Simulation summary

reaction Ir(C2H4)2(Cp)* + O* → Ir(cyclo[CCHCHCHCH])(C2H4)2* + OH* on Ir(111) precovered with 5.0 O per nm², supercell area of 1.61 nm² by harmonic transition-state theory on rev-vdW-DF2 (remark: this method missed its lab check on clean surfaces' barriers; a lower path, on which other bonds change too, may exist; may be too fast, as any rise to the separated fragments isn't counted) -> log₁₀(k_1/s⁻¹), forward step, per site with θ = 1 for each adsorbed reactant, T = 200 °C 8.0, log₁₀(k_1/s⁻¹), forward step, per site with θ = 1 for each adsorbed reactant, T = 300 °C 8.8, log₁₀(k_1/s⁻¹), forward step, per site with θ = 1 for each adsorbed reactant, T = 400 °C 9.4